Calculated properties

| Compound | Symmetry | Theory | Average distance from the Sb site to its 3 nearest neighbors [Å] |
|---|---|---|---|
| ScSb₂S₄Br | C2/m, no. 12 | HSE | 2.554 |